DFT results

Ag2CdSnSe2S2 (Fmm2), V_Se / HSE06 hybrid DFT (remark: further charges may be stable) / transition level above valence band (+1/0) 0.06 eV / transition level below conduction band (+1/0) 0.84 eV
C22H24O16Pr2 (P-1) / r2SCAN+rVV10 (remark: 4f levels left out) / exfoliation energy 23.5 meV/Å² / exfoliation energy 26 meV/atom / layer ionisation energy 6.45 eV / layer electron affinity 2.57 eV
Ba2Ga6O11 (Pnnm), O vacancy, site 8h at 0.18 0.55 0.16 / r2SCAN with HSE06 band edges (remark: further charges may be stable) / transition level above valence band (+2/0) 2.77 eV / transition level below conduction band (+2/0) 1.77 eV
monoclinic ZrO2 (P21/c), (Cl_O + C_O) complex / HSE06 hybrid DFT (remark: the host may rearrange around C_O–Cl_O(+7); C_O–Cl_O(+7) may not be converged; a level of C_O–Cl_O may be missing) / metastable transition level above valence band (+7/+6) 2.85 eV / metastable transition level below conduction band (+7/+6) 2.36 eV
Ta2O3(TeO3)2 (P21/c), V_Te, Wyckoff position 4e (0.13, 0.64, 0.82), at the chemical potential limit most favorable to the defect / r2SCAN with HSE06 band edges / formation energy with Fermi level at valence band top (charge +2) 2.25 eV / formation energy with Fermi level at valence band top (charge +1) 3.16 eV / formation energy with Fermi level at valence band top (charge 0) 4.77 eV / formation energy with Fermi level at valence band top (charge -1) 7.29 eV / formation energy with Fermi level at valence band top (charge -2) 9.42 eV / formation energy with Fermi level at valence band top (charge -4) 13.73 eV
Na2Te2O5 (C2/c), Na_i / r2SCAN with HSE06 band edges (remark: further charges may be stable) / transition level above valence band (+1/0) 2.62 eV / transition level below conduction band (+1/0) 1.47 eV
chalcopyrite MgSiAs2 (101) surface (I-42d), terminated by a half-occupied layer of As, with Mg beneath / r2SCAN meta-GGA / outer atoms move out from slab middle (As) -0.34 Å
barium magnesium gallium phosphide (Ba2MgGa2P4) (C2/m), V_Ga / r2SCAN with HSE06 band edges (remark: further charges may be stable) / transition level above valence band (+1/-1) 0.30 eV / transition level below conduction band (+1/-1) 0.61 eV / transition level above valence band (-1/-3) 0.89 eV / transition level below conduction band (-1/-3) 0.02 eV